Simulation summary

ReMoTe4 (space group P-6m2) by rSCAN → total magnetic moment per atom 0.16 Bohr magnetons per atom
SrV3O6 (space group R3m) by r²SCAN → total magnetic moment per atom 0.50 Bohr magnetons per atom
cubic NiRbF3 by LDA+U → total magnetic moment per atom 0.00 Bohr magnetons per atom; vs experiment: NiRbF3 (6H hexagonal perovskite, P63/mmc): saturation moment per atom 0.152 μB (4.2 K)
CoCu (space group Cmmm), at 6 GPa by GGA-PBE → total magnetic moment per atom 0.79 Bohr magnetons per atom